Computed values

amorphous Ta2O5 with 4.7 OH per nm², tricarbonyl(1,3-cyclohexadiene)ruthenium adsorbed, 1.27 nm² cell / transition-state theory on r2SCAN+rVV10 (remark: not checked against measurements; one patch of a glass that a learned potential made; the slab has a lower form) / Arrhenius E_des for intact molecular desorption at 250 °C 1.00 eV / log10 of the pre-exponential factor for molecular desorption in s⁻¹ at 250 °C 18.3 / base-10 logarithm of the rate constant for desorption of the intact molecule in s⁻¹ at 150 °C 6.4 / base-10 logarithm of the rate constant for desorption of the intact molecule in s⁻¹ at 250 °C 8.7 / base-10 logarithm of the rate constant for desorption of the intact molecule in s⁻¹ at 350 °C 10.2 / base-10 logarithm of the rate constant for desorption of the intact molecule in s⁻¹ at 450 °C 11.3
otherwise hydrogen-saturated 2×1 silicon (001) surface, band of the symmetric Si-H stretch of SiH2 bonded to Cl and Si (one mode per cell) at the reacting site after the step SiH2Cl2(g) → SiH2Cl* + Cl* (at the two atoms of one dimer (bare Si and bare Si)), 2.4 nm² cell / r2SCAN+rVV10 (remark: not checked against measurements; this method's intensities are noisy on Si and Ge, and weak ones by twofold or more; the product may have lower forms) / absolute IR intensity A per cell (E-field perpendicular to the surface) 4.0 km/mol